* (110)-oriented CaTiO3/CaZrO3 perovskite superlattice, 1/1 cation-layer stacking, stress-free: PBEsol (remark: not checked against measurements) formation energy relative to 0.5 perovskite CaTiO3 + 0.5 perovskite CaZrO3 78.8 meV per formula unit
* α-cristobalite SiO2(101) surface with 4.9 single silanol groups/nm², reaction OH* + NH3 → NH2* + H2O (surface group's replacement), simulation cell of area 1.63 nm²: rev-vdW-DF2//r²SCAN+rVV10 (remark: not checked against measurements) reactant Ead (negative for exothermic adsorption) -0.70 eV, ΔE from infinitely separated reactants to infinitely separated products 0.43 eV, overall reaction energy at the most favourable site found (isolated reactants → isolated products) 0.35 eV, relative energy of the adsorbed product state before desorption (separated reactants = 0) -0.28 eV, energy required to desorb the gaseous product 0.71 eV
* a-InGaO (In:Ga = 3:1), In atom (with a share of the trapped electrons; neighbours O at 2.10, 2.16, 2.17, 2.23 and 2.36 Å; nearest metal In at 3.21 Å; 2.29 Å from the defect) at an O vacancy (charge 0; the missing O was bonded to 4 In; nearest metals In at 1.7 Å, In at 2.3 Å, In at 2.6 Å, In at 2.7 Å and Ga at 2.9 Å): r2SCAN (remark: such values missed their lab check, which had only other elements; a learned potential made the glass; it may ionize in a larger cell) nuclear quadrupole interaction constant C_Q(¹¹⁵In) -226 MHz, η (EFG) 0.73
* Si0.5Ge0.5(100)-(2×1), with one H on each dimer atom, etch step (*Ge)2(*GeH)SiH + HCl(g) → (*Ge)(*GeH)SiHCl + *GeH (HCl breaking the Si-Ge back bond), at the Si that starts bonded to H at 1.49, Ge at 2.38, Ge at 2.39 and Ge at 2.45 Å, whose 2.38 Å bond breaks, 1.22 nm² cell: HSE06-D3(BJ)//r²SCAN+rVV10 with a ωB97M-V cluster correction (remark: not checked against measurements; one random arrangement of the alloy) initial-state adsorption energy Ead (negative for binding) -0.21 eV, E(product) − E(separated reactants) -0.05 eV